Crystal  Space group  Functional  ΔH<sub>f</sub> [eV/atom]  experimental value
rhombohedral HfSBr  R3m  optB86b-vdW  -1.4  -
monoclinic CuBeF<sub>4</sub>  C2/c  r2SCAN+U  -2.7  -
monoclinic Rb<sub>6</sub>MnInO<sub>6</sub>  P2<sub>1</sub>  r2SCANh  -1.6  -
rhombohedral CuFe<sub>4</sub>AlS<sub>8</sub>  R3m  r2SCAN meta-GGA  -0.6  -
monoclinic NaFePtO<sub>4</sub>  P2/m  r2SCAN+U  -1.4  -
rhombohedral MnFe<sub>3</sub>GeSi<sub>3</sub>  R3  r2SCAN meta-GGA  -0.2  -
Be3P2  P-421m  r2SCAN+rVV10  -0.3  -
orthorhombic K<sub>2</sub>SnP<sub>2</sub>  Ibam  r2SCAN+rVV10  -0.5  -
triclinic Bi<sub>4</sub>Fe<sub>3</sub>CrO<sub>12</sub>  P1  r2SCAN meta-GGA  -1.6  -
orthorhombic CsRbCdSiSe<sub>4</sub>  Pca2<sub>1</sub>  r2SCAN meta-GGA  -1.0  -
beta-RhBi<sub>2</sub>  -  r2SCAN+D4  -0.2  -
monoclinic RbBi(CO<sub>3</sub>)<sub>2</sub>  P2<sub>1</sub>  rev-vdW-DF2  -1.6  -
AlNbO4  I41md  r2SCANh  -3.1  -
rhombohedral Ti<sub>3</sub>Nb<sub>4</sub>WC<sub>8</sub>  R-3m  r2SCAN meta-GGA  -0.7  -
monoclinic Ti<sub>4</sub>O<sub>5</sub>F  C2  r2SCAN meta-GGA  -3.1  -
orthorhombic PbTiTeO<sub>6</sub>  Pna2<sub>1</sub>  r2SCAN meta-GGA  -1.9  -
tetragonal ScMgGaAl<sub>5</sub>  P4/mmm  DFT (PBEsol)  -0.2  -
triclinic zinc pyrophosphate  P-1  HSE06 hybrid DFT  -2.1  Zn2P2O7 (C2/c): formation enthalpy = -600 kcal/mol (single crystal, 298.15 K)
orthorhombic RbSn<sub>3</sub>Sb<sub>3</sub>  Cmc2<sub>1</sub>  HSE06 hybrid DFT  -0.2  -
tetragonal bismuth ferrite  P4mm  r2SCAN+U  -1.5  -
tetragonal Sc<sub>4</sub>SiPS<sub>2</sub>  I4/mmm  DFT (PBEsol)  -1.6  -
triclinic Y<sub>2</sub>Sc<sub>2</sub>Te<sub>3</sub>Se<sub>2</sub>S<sub>2</sub>  P-1  r2SCAN meta-GGA  -1.7  -
orthorhombic calcium gallate  P2<sub>1</sub>2<sub>1</sub>2<sub>1</sub>  DFT (PBEsol)  -2.2  -
ScZrTe6  Pm  r2SCAN+D4  -0.8  -